Computed values

LDA gives the (10-11) face of Ni2Sn3 in R-3c, #167 (10.5 Å thick) a density of states within about 0.2 eV of the Fermi level of 0.542 states/eV per atom. LDA gives the (1 0 0) face of Y2IrGe in P2_1/m, #11 (10.7 Å thick) a density of states within about 0.2 eV of the Fermi level of 0.848 states/eV per atom. r2SCAN gives the (001) surface of ScIrGa2 in P21/m (4.8 Å film) a density of states within about 0.2 eV of the Fermi level of 0.622 states/eV per atom. HSE06 predicts that the (0 1 0) face of Ti4CoAl3 in Cm, #8 (7.5 Å thick) has a density of states within about 0.2 eV of the Fermi level of 0.657 states/eV per atom. r2SCAN predicts that Rb4Hg2O in C2/m, #12 (remark: doubtful) has a density of states within about 0.2 eV of the Fermi level of 0.286 states/eV per atom. vdW-DF2 predicts that Au3SnSb2 in I4/mmm, #139 has a density of states within about 0.2 eV of the Fermi level of 0.408 states/eV per atom. PBEsol predicts that the (1 1 0) face of Ti3Ru in Fm-3m, #225 (6.6 Å thick) has a density of states within about 0.2 eV of the Fermi level of 1.539 states/eV per atom, a spin polarisation near the Fermi level of 1.44 % and a largest spin moment on one atom of 0.751 μB. HISS+SOC predicts that the (0 0 1) face of VIr2Al8 in Immm, #71 (16.6 Å thick) has a density of states within about 0.2 eV of the Fermi level of 0.228 states/eV per atom.